Calculations on Cs6Na3Ir3O2Cl16 in P1, no. 1 (near configuration) with LDA yield a theoretical E_gap (HOMO-LUMO) of 0.263 eV. Calculations on Ca3CePd4 in P4/mmm with MACE-MPA-0 (machine-learned potential) yield a cell volume per atom of 22.4 Å³ per atom.